Computed values

At the r²SCAN+rVV10, for its lowest face level, Sr2AlGe3 [Pnma] shows a surface energy of 0.79 J/m2 and a work function of 3.16 eV.

According to r²SCAN+D4, for its lowest face, LiNO2·H2O [P2_1/c] has a surface energy of 0.22 J/m2 and an ionization potential of the surface of 6.34 eV.

At the r²SCAN, for its lowest face level, TbAsTe [Pnma] shows a surface energy of 0.22 J/m2 and a work function of 5.70 eV.

According to r²SCAN, for its lowest face, cubic perovskite LaAlO3 has a surface energy of 1.63 J/m2 and an ionization potential of the surface of 6.50 eV.

At the r²SCAN+rVV10, for its lowest face level, Au3F8 [P21/c] shows a surface energy of 0.24 J/m2 and an ionization potential of the surface of 8.20 eV.

At the r²SCAN, for its lowest face level, Ta4MoC4 [I4/m] shows a surface energy of 2.05 J/m2 and a work function of 3.72 eV.

According to r²SCAN+rVV10, for its lowest face, MgHf4N5 [I4/m] has a surface energy of 1.94 J/m2 and a work function of 2.02 eV.

At the r²SCAN+rVV10, for its lowest face level, IrCuAl2 [Cmme] shows a surface energy of 2.00 J/m2 and a work function of 4.87 eV.

At the r²SCAN, for its lowest face level, TaNb4Sb4 [I4/m] shows a surface energy of 0.75 J/m2 and a work function of 4.14 eV.

At the r²SCAN+rVV10, for its lowest face level, In3Se4 [R-3m] shows a surface energy of 0.14 J/m2 and a work function of 5.17 eV.

At the r²SCAN+rVV10, for its lowest face level, TiGe [Pnma] shows a surface energy of 1.36 J/m2 and a work function of 4.41 eV.

According to r²SCAN+rVV10, for its lowest face, ScHf2Sb [Cmcm] has a surface energy of 1.11 J/m2 and a work function of 2.84 eV.